Simulation summary

We ran transition-state theory on rev-vdW-DF2//r²SCAN+rVV10 on (ethylcyclopentadienyl)(pyrrolyl)ruthenium adsorbed on a full inhibitor layer of bis(dimethylamino)dimethylsilane (bound by SiMe2(NMe2)2 → SiC4H12N* + C2H6N*; 1.1 per nm²), less one molecule per cell, on clean (100)-oriented TiN surface (10 Pa gas pressure, 1.78 nm² cell) (remark: not checked against measurements; with estimated vibrations) and found that its log10 of the equilibrium fractional coverage by the intact molecule at 250 °C, ignoring reactions is 0.0.